Computed values

Within r2SCAN+rVV10, amorphous Hf92Nb8 oxide (remark: a learned potential made the glass) is found to have a harmonic vibrational heat capacity per unit mass at 500 K of 0.331 J/g·K and a harmonic vibrational heat capacity per unit mass at 600 K of 0.342 J/g·K.

Within r2SCAN+rVV10, a-Ga0.28Ge0.08Si0.2Se0.44 (remark: a learned potential made the glass) is found to have a harmonic vibrational heat capacity per unit mass at 100 K of 0.228 J/g·K, a harmonic vibrational heat capacity per unit mass at 150 K of 0.286 J/g·K, a harmonic vibrational heat capacity per unit mass at 200 K of 0.318 J/g·K, a harmonic vibrational heat capacity per unit mass at 250 K of 0.337 J/g·K, a harmonic vibrational heat capacity per unit mass at 300 K of 0.348 J/g·K and a harmonic vibrational heat capacity per unit mass at 400 K of 0.361 J/g·K.

Within r2SCAN+rVV10, a-Ta0.85Al0.15O2.35 (remark: a learned potential made the glass) is found to have a harmonic vibrational heat capacity per unit mass at 100 K of 0.132 J/g·K, a harmonic vibrational heat capacity per unit mass at 150 K of 0.195 J/g·K, a harmonic vibrational heat capacity per unit mass at 200 K of 0.244 J/g·K, a harmonic vibrational heat capacity per unit mass at 250 K of 0.282 J/g·K, a harmonic vibrational heat capacity per unit mass at 300 K of 0.310 J/g·K and a harmonic vibrational heat capacity per unit mass at 400 K of 0.349 J/g·K.

a-Zr-N-Ir (40 at.% N and 10 at.% Ir, balance Zr) was studied in r²SCAN (remark: a learned potential made the glass), where its harmonic vibrational heat capacity per unit mass at 500 K equals 0.329 J/g·K and its harmonic vibrational heat capacity per unit mass at 600 K equals 0.336 J/g·K.

a-Ge0.23Te0.35Se0.42 was studied in r2SCAN+rVV10 (remark: a learned potential made the glass), where its harmonic vibrational heat capacity per unit mass at 100 K equals 0.193 J/g·K, its harmonic vibrational heat capacity per unit mass at 150 K equals 0.224 J/g·K, its harmonic vibrational heat capacity per unit mass at 200 K equals 0.239 J/g·K, its harmonic vibrational heat capacity per unit mass at 250 K equals 0.247 J/g·K, its harmonic vibrational heat capacity per unit mass at 300 K equals 0.252 J/g·K and its harmonic vibrational heat capacity per unit mass at 400 K equals 0.257 J/g·K.

Within r2SCAN+rVV10, amorphous Si45As6Se49 (remark: a learned potential made the glass) is found to have a harmonic vibrational heat capacity per unit mass at 100 K of 0.230 J/g·K, a harmonic vibrational heat capacity per unit mass at 150 K of 0.298 J/g·K, a harmonic vibrational heat capacity per unit mass at 200 K of 0.343 J/g·K, a harmonic vibrational heat capacity per unit mass at 250 K of 0.372 J/g·K, a harmonic vibrational heat capacity per unit mass at 300 K of 0.391 J/g·K and a harmonic vibrational heat capacity per unit mass at 400 K of 0.413 J/g·K.

a-Nb0.72Ge0.14Zr0.14O2.36 was studied in r2SCAN+rVV10 (remark: a learned potential made the glass), where its harmonic vibrational heat capacity per unit mass at 500 K equals 0.577 J/g·K and its harmonic vibrational heat capacity per unit mass at 600 K equals 0.598 J/g·K.

a-Zn0.42Sn0.31Zr0.22In0.05O1.55 was studied in r2SCAN+rVV10 (remark: a learned potential made the glass), where its harmonic vibrational heat capacity per unit mass at 500 K equals 0.501 J/g·K and its harmonic vibrational heat capacity per unit mass at 600 K equals 0.516 J/g·K.